[r2SCAN+SOC] orthorhombic KLi₂As in Pmmn, No. 59: Seebeck coefficient S of the undoped material at 600 K = -342 μV K⁻¹, Seebeck coefficient S of the undoped material at 900 K = -262 μV K⁻¹